Simulation summary

1. CuScI3Br (Cm): PBE+D3(BJ) harmonic average of the effective mass of holes over crystal directions 0.770 m_e
2. CdSnAs2 (R-3m): GGA-PBEsol longitudinal acoustic velocity (polycrystalline average) 3.978 km/s, polycrystalline shear wave velocity 2.028 km/s, elastic Debye temperature θD 240.2 K [measured: CdSnAs2 (I-42d): transverse speed of sound 2.06 km/s, Debye temperature 234.4 K (T to 0 K)]
3. Cd2Sb2Te5 (P-3m1), +1.5% uniaxial strain along [11-20]: PBE+D3(BJ) calculated band gap 0.0 eV
4. Si4CSn3 (Pm), +3% uniaxial strain along [010]: LDA calculated band gap 0.0 eV
5. half-Heusler TaFeSb (F-43m): r²SCAN average electron effective mass 0.35 m_e
6. ordered FeGe0.25Si0.75 (R3), +3% biaxial strain in the (0001) plane: GGA-PBE calculated band gap 0.0 eV
7. Pb4Bi2O9 (P-3m1), on the lattice of Pb4Nb2O9: GGA-PBE DOS within ~0.4 eV of EF 0.108 states/eV per atom
8. Pd2NiPtGe4 (Pm), +3% biaxial strain in the (100) plane: SevenNet-l3i5 (machine-learned potential) energy relative to the unstrained structure 9.622 meV atom⁻¹, average in-plane normal stress (+ tensile, − compressive) 3.258 GPa